Calculated properties

Within RPBE on rescaled r2SCAN geometries, an extra Br atom in amorphous TaN (mean over cells, most stable site half filled in equilibrium with ideal Br2 gas) (remark: not checked against measurements; a site's energy may be too low, if the glass itself settled; a most stable site has a host atom moved to another place, and a lower one may have been missed; a cell of the glass isn't fully settled; a learned potential made the glass) is found to have a decadic logarithm of the 25 °C gas pressure in bars of 29.9, a decadic logarithm of the 100 °C gas pressure in bars of 25.8 and a decadic logarithm of the 400 °C gas pressure in bars of 18.4.
an extra Cl atom in amorphous Ti37Al27C36 (mean over cells, most stable site half filled in equilibrium with ideal Cl2 gas) was studied in PBEsol on rescaled r2SCAN geometries (remark: not checked against measurements; a site's energy may be too low, if the glass itself settled; a most stable site has a host atom moved to another place, and a lower one may have been missed; the glass itself settled at a site, which makes this unsure; a learned potential made the glass), where its decadic logarithm of the 25 °C gas pressure in bars equals -21.5, its decadic logarithm of the 100 °C gas pressure in bars equals -15.4 and its decadic logarithm of the 400 °C gas pressure in bars equals -4.6.